Simulation summary

Within RPBE//rev-vdW-DF2, the reaction SiH3CH3* → CH3* + SiH3* on Si-terminated PtSi(011) (axes b < a < c) precovered with 6.3 Cl per nm² (1.58 nm² cell) (remark: the surface itself rearranges; only an estimate, as no saddle converged; the reactant is unbound in this method, so this means little) is found to have an E$_a$ from the adsorbed reactant of 2.98 eV.
Within RPBE-D3//r2SCAN+rVV10, CO adsorbed on fluorinated bixbyite In2O3(111), with 10.1 F per nm² (coverage 0.56 per nm², intact) (remark: not checked against measurements; one of several forms of this termination) is found to have a binding energy to the surface (negative if bound) of -0.35 eV.
Within LAK on r2SCAN geometries, a Zn atom (bonded to 4 O; 3.52 Å from the defect) at an O vacancy (charge +2; the missing O was bonded to 1 In and 2 Zn; nearest metals Zn at 2.1 Å, Zn at 2.1 Å, In at 2.5 Å, In at 3.4 Å and Zn at 3.5 Å) in In-Zn-O in the amorphous phase (In:Zn at. ratio 1:1) (remark: such values missed their lab check; a learned potential made the glass) is found to have a C_Q (e²qQ/h) of ⁶⁷Zn of 12.2 MHz.
Within rev-vdW-DF2, SiH$_4$(ads) → SiH$_3$(ads) + H(ads) on WSi$_2$(112) (tetragonal, Si termination, O precoverage 14.5 nm⁻²) (1.24 nm² cell) (remark: the layer has a lower arrangement that the search missed; the barrier may be too high, as the path starts above the reactants' lowest state; the surface itself rearranges; the layer rearranges into a higher form than its reference, and a lower one may exist; may include a further rebuilding of the surface) is found to have a silicon-hydrogen distance in the activated complex (bond being broken) of 1.72 angstrom, a TS imaginary mode frequency with a frozen slab (absolute value) of 159 cm-1, a net atomic Bader charges summed over the adsorbate in the transition state of -0.17 e and a ZPE(TS) − ZPE(reactant state) of -0.04 eV.